Computed values

Compound & Case & Theory & Remark & Transition-state energy (relative to the separated reactants) [eV] & Shift of the transition-state energy by the inhibitor (inhibited less uninhibited surface, each at its best site) [eV] \\
\hline
bare Ru(0001) & reaction RuO4 → RuO3* + O* at a full inhibitor layer of 1,3-dimethylimidazol-2-ylidene (bound by IMe → C5H7N2* + ½ H2; 3.8 per nm²), less one molecule per cell,, 1.57 nm² cell & rev-vdW-DF2//r2SCAN+rVV10 & not checked against measurements; from a constrained structure, not a true saddle; its electronic state is in doubt & -4.43 & 0.11 \\